* orthorhombic AgC₂N₃ (silver dicyanamide) (space group Cmcm): r²SCAN+D3(BJ) average electron effective mass 0.41 m_e
* orthorhombic MgAsP (space group C222), 2 + 2 superlattice: DFT-PBEsol bulk modulus 44 GPa
* SrCaGe2O6 (space group P4/mmm), 1 + 1 superlattice: DFT-PBEsol calculated band gap 0.55 eV
* triclinic La₄Se₃S₃ (space group P1̄), 2 + 2 superlattice: DFT-PBEsol crystal density 5.339 g/cc, ⟨dNN⟩ 2.859 angstrom, cell length a 8.046 angstrom, unit-cell edge length b 8.281 angstrom, lattice constant c 8.309 angstrom, mean interatomic distance between selenium and its 4 nearest neighbouring atoms 3.006 angstrom